First-principles data

Task: estimate the r²SCAN+rVV10 result for Gd2H2BrCl3 (P3m1, No. 156).
Answer: nearest-neighbour Gd–H distance 2.20 angstrom, nearest-neighbour Gd–Cl distance 2.80 angstrom and nearest-neighbour H–Br distance 2.92 angstrom

Q: What does r2SCAN give for AuAsO3 (C2/m, No. 12)?
A: The principal component of the electric field gradient at the arsenic site is 4.94 ×10²¹ V/m², the electric field gradient asymmetry η at the arsenic nucleus is 0.36, the As quadrupolar coupling magnitude is 37.2 MHz and the frequency of the uppermost As NQR line is 19.0 MHz.

Q: What does r2SCAN give for Ir3Mg3Si8 (F-43m, No. 216)?
A: The average Mg Bader charge is 1.56 e, the average Ir Bader charge is -2.33 e and the average Si Bader charge is 0.32 e.

Task: estimate the r2SCAN result for Pt7MnSb2 (I4/mmm, No. 139).
Answer: nearest-neighbour Pt–Sb distance 2.69 angstrom, nearest-neighbour Mn–Pt distance 2.78 angstrom and shortest Pt–Pt bond length 2.78 angstrom

Task: estimate the r²SCAN+U result for Cr3MgAc4O12 (P-1, No. 2).
Answer: total spin magnetic moment with spin-orbit coupling 2.00 μB per formula unit

Q: What does HSE06 give for AgBSe2 (P-1, No. 2)?
A: The calculated VBM–CBM gap is 2.3 eV.

Task: estimate the r²SCAN+U result for Mg3ZnV8O16 (C2).
Answer: conduction-band density-of-states effective mass 10 m0, NC (300 K) 8.5e+20 cm^-3, energy separation to the next conduction band of the same spin 0.00 eV, valence-band hole effective mass 5.5 m0, DOS effective mass m*_DOS (holes) 7.5 m0 and effective density of states at the valence band edge at 300 K 5.1e+20 cm^-3

Q: What does r2SCAN give for tetragonal YOF (P4/nmm)?
A: The modulus of elasticity in shear is 56.9 GPa, the modulus of elasticity is 150 GPa, the Poisson ratio (ν) is 0.32, the volumetric mass density is 5.14 g/cm^3, the modulus of hydrostatic compression is 136 GPa and the elastic anisotropy (universal index) is 1.7.
Experiment gives YOF (rhombohedral, R-3m) a density of 5.23 g/cm³ (powder, X-ray density, X-ray diffraction).

Task: estimate the r2SCAN result for CuMn3Hf4 (Pmmm, No. 47).
Answer: nearest-neighbour Hf–Mn distance 2.76 angstrom and nearest-neighbour Hf–Cu distance 2.80 angstrom

Q: What does r²SCAN+rVV10 give for NbTlCl6 (C2/c, No. 15)?
A: The electron effective mass is 1.70 m0.

Q: What does r²SCAN+rVV10 give for C16H12O2S9 (P-1, No. 2)?
A: The ΔHf is 0.0 eV per atom.

Task: estimate the r²SCAN+rVV10 shifted to the HSE06 gap result for ZrGeCl6 (C2/m).
Answer: refractive index along the b axis at 589 nm 2.03, refractive index at 589 nm at 35° to the c axis 2.24 and n(589 nm) at 52° from the a axis 2.38

Task: estimate the r2SCAN result for InAu6Mn (C2/m, No. 12).
Answer: ΔHf -0.2 eV per atom

Q: What does r2SCAN give for Pd4Hf3P3 (Pnma, No. 62)?
A: The average Bader volume per Hf atom is 13.2 Å³, the average Bader volume per Pd atom is 16.5 Å³ and the average Bader volume per P atom is 16.6 Å³.

Task: estimate the r2SCAN result for AgPt5Fe4 (P4/mmm, No. 123).
Answer: average Bader volume per Fe atom 10.0 Å³, average Bader volume per Pt atom 17.8 Å³ and average Bader volume per Ag atom 14.9 Å³

Q: What does r²SCAN+rVV10 give for YbCa2AsCl3 (P4/mmm, No. 123)?
A: The nearest-neighbour Ca–Cl distance is 2.84 angstrom and the nearest-neighbour Yb–As distance is 2.84 angstrom.

Task: estimate the r²SCAN+rVV10 result for Cs6H4S (Cmcm).
Answer: conduction-band density-of-states effective mass 1.4 m0, NC (300 K) 4e+19 cm^-3, energy separation to the next conduction band 0.00 eV, valence-band hole effective mass 9.3 m0, DOS effective mass m*_DOS (holes) 8.2 m0 and effective density of states at the valence band edge at 300 K 5.9e+20 cm^-3

Task: estimate the r2SCAN result for Sn3InPt2Ca2 (Cm, No. 8).
Answer: plasma frequency 4.10 eV, rms band velocity at the Fermi level 6.73 ×10⁵ m/s, ρ0λ product 21.2 ×10⁻¹⁶ Ω m², ħω_p,min 3.74 eV, largest principal value of ωp 4.29 eV and resistivity scaling figure of merit ρλ for the best axis 19.1 ×10⁻¹⁶ Ω m²

Task: estimate the r2SCAN result for InCuRhMg (Pmmm, No. 47).
Answer: number of electrons in occupied 4d states per Rh atom 8.7, Rh 4d-band center vs. EF (occupied states) -2.33 eV, number of electrons in occupied 3d states per Cu atom 9.8, Cu 3d-band center vs. EF (occupied states) -3.32 eV, number of electrons in occupied 5s states per In atom 1.2 and In 5s-band center vs. EF (occupied states) -6.70 eV

Task: estimate the r²SCAN+rVV10 result for RbCsTe5 (Cm, No. 8).
Answer: electron m* at 23° relative to [101] 0.092 m0, electron m* at 19° relative to [10−1] 2.7 m0 and conduction-band effective mass along b 3.3 m0

Task: estimate the r2SCAN result for In4LaBa (F-43m, No. 216).
Answer: reflectance (λ = 450 nm) 60 %, reflectance (λ = 550 nm) 57 %, reflectance (λ = 633 nm) 53 % and reflectance (λ = 650 nm) 54 %

Task: estimate the r²SCAN+rVV10 shifted to the HSE06 gap result for CsMnBi (P4/nmm).
Answer: refractive index in the long-wavelength limit 3.01, ε∞ 9.06, refractive index n (λ = 589 nm) 3.92, birefringence Δn at long wavelengths 0.281, birefringence Δn at 589 nm 0.243 and direct absorption edge (α = 1 μm⁻¹) 1.36 eV

Task: estimate the r²SCAN+U shifted to the HSE06 gap result for hexagonal InFeO3 (P63/mmc, No. 194).
Answer: refractive index in the long-wavelength limit 2.11, ε∞ 4.47, refractive index n (λ = 589 nm) 2.20, birefringence Δn at long wavelengths 0.029, birefringence Δn at 589 nm 0.039 and Abbe number 16

Q: What does r2SCAN give for tellurium pentoxide (Te2O5) (P21, No. 4)?
A: The Pugh's ductility index (B/G) is 1.17, the vl is 4.48 km s⁻¹, the transverse elastic wave velocity vt is 2.83 km s⁻¹, the average sound velocity is 3.12 km s⁻¹, the Debye temperature θD is 383 K and the minimum lattice thermal conductivity is 0.96 W/mK.

Q: What does r²SCAN+U give for K6Co2O7 (P21/c)?
A: The electron effective mass is 41.00 m0.

Task: estimate the r2SCAN result for Ti4Ge2CO (P-3m1, No. 164).
Answer: number of electrons in occupied 3d states per Ti atom 2.9, Ti 3d-band center vs. EF (occupied states) -2.59 eV, number of electrons in occupied 4s states per Ge atom 1.5, Ge 4s-band center vs. EF (occupied states) -9.05 eV, number of electrons in occupied 4p states per Ge atom 2.8 and Ge 4p-band center vs. EF (occupied states) -3.66 eV

Q: What does r2SCAN give for Zn2Sb (C2/m)?
A: The average Bader volume per Zn atom is 15.9 Å³ and the average Bader volume per Sb atom is 28.0 Å³.

Task: estimate the r²SCAN+rVV10 shifted to the HSE06 gap result for C4H8Br2CuN2O4 (C2/c, No. 15).
Answer: direct absorption edge (α = 1 μm⁻¹) 3.06 eV, calculated optical absorption onset relative to Eg 0.08 eV, direct absorption edge (α = 10 μm⁻¹) 3.08 eV, α at 589 nm (direct transitions only) 0.00 per μm and ideal solar cell efficiency for a 0.5 μm thick absorber with direct absorption only 3.6 %

Task: estimate the r²SCAN with spin–orbit coupling result for KScS2O8 (P-3m1, No. 164).
Answer: spin splitting ΔEVB 0.00 meV, spin-splitting parameter α of the valence band 0.00 eV Å, spin-orbit-induced spin splitting in the conduction band 0.00 meV and conduction-band spin-splitting coefficient α 0.00 eV Å

Task: estimate the r²SCAN+rVV10 result for C9H13AgBr2N4S (P-1, No. 2).
Answer: ΔHf -0.1 eV per atom

Task: estimate the r²SCAN+rVV10 shifted to the HSE06 gap result for C16H9ClF3N3O2 (Pc, No. 7).
Answer: direct absorption edge (α = 1 μm⁻¹) 4.01 eV, calculated optical absorption onset relative to Eg 0.02 eV, direct absorption edge (α = 10 μm⁻¹) 4.31 eV, α at 589 nm (direct transitions only) 0.00 per μm and ideal solar cell efficiency for a 0.5 μm thick absorber with direct absorption only 0.0 %

Task: estimate the r2SCAN result for Rh2PtSn4 (R-3m).
Answer: L* 74, CIELAB a* 2, yellowness (b*) -2 and CIE 1976 a,b chroma 3